First-principles data

Within DFT-r2SCAN, tetragonal Nb₄Mn₅Al [P4/mmm] is found to have a real permittivity ε′ at 633 nm of 5.5 and an ε_2 at 633 nm of 33.
Within DFT-r2SCAN, orthorhombic La₂In₃Si [Pmm2] is found to have a real permittivity ε′ at 633 nm of -2.2 and an ε_2 at 633 nm of 15.
Within DFT-r2SCAN, Mg5Zn3 [I4/mcm] is found to have a real permittivity ε′ at 633 nm of -31 and an ε_2 at 633 nm of 15.
Within DFT-r2SCAN, monoclinic Sc₆Sb₃As₂Se [C2/m] is found to have a real permittivity ε′ at 633 nm of 7.3 and an ε_2 at 633 nm of 12.
Cu5Ag [Cmmm] was studied in DFT-r2SCAN, where its real permittivity ε′ at 633 nm equals -10 and its ε_2 at 633 nm equals 7.2.
La3Pd2Ag4 [C2/m] was studied in DFT-r2SCAN, where its real permittivity ε′ at 633 nm equals -3.9 and its ε_2 at 633 nm equals 11.
tetragonal SrCa₄La [P4/mmm] was studied in DFT-r2SCAN, where its real permittivity ε′ at 633 nm equals -8.5 and its ε_2 at 633 nm equals 7.2.
Within DFT-r2SCAN, SrMgZn2 [P63/mmc] is found to have a real permittivity ε′ at 633 nm of -8.7 and an ε_2 at 633 nm of 9.3.
Within r2SCAN+rVV10, orthorhombic Ca₄InSnP₂ [Amm2] is found to have a real permittivity ε′ at 633 nm of 6.9 and an ε_2 at 633 nm of 10.
Within DFT-r2SCAN, tetragonal Ta₅Ir₄Au [P4/mmm] is found to have a real permittivity ε′ at 633 nm of 8.5 and an ε_2 at 633 nm of 14.
hexagonal chromium diboride (CrB₂) [P6₃/mmc] was studied in DFT-r2SCAN, where its real permittivity ε′ at 633 nm equals 6.1 and its ε_2 at 633 nm equals 14.
Within DFT-r2SCAN, CaAu2Sn2 [P4/nmm] is found to have a real permittivity ε′ at 633 nm of -1.5 and an ε_2 at 633 nm of 13.
hexagonal Sc₂Zn₃In₃ [P6̄m2] was studied in DFT-r2SCAN, where its real permittivity ε′ at 633 nm equals -5.7 and its ε_2 at 633 nm equals 23.
Within DFT-r2SCAN, tetragonal Sc₃Ga₄ [I4/mmm] is found to have a real permittivity ε′ at 633 nm of 0.68 and an ε_2 at 633 nm of 15.
Within DFT-r2SCAN, tetragonal ordered YIn₀.₂₅Al₀.₇₅ [P4/mmm] is found to have a real permittivity ε′ at 633 nm of -2.5 and an ε_2 at 633 nm of 30.
Within DFT-r2SCAN, tetragonal SrGa₃Al [I4mm] is found to have a real permittivity ε′ at 633 nm of 1.6 and an ε_2 at 633 nm of 27.